DFT results

## B at the Σ13 (431)[-111] symmetric tilt grain boundary in bcc Mo, 0.99 solute atoms per nm²
RPBE results
remark: the same calculation in r2SCAN missed its lab check
lowest segregation energy E_seg,min with respect to the most stable solute site in bulk Mo (negative if bound): -2.35 eV